Calculations on molybdenum boride (MoB3) (R-3m, No. 166) (under biaxial strain of +2.4% in the (0001) plane) with HSE12s (remark: without LO-TO splitting) yield a highest optical phonon frequency at Γ of 898 cm⁻¹.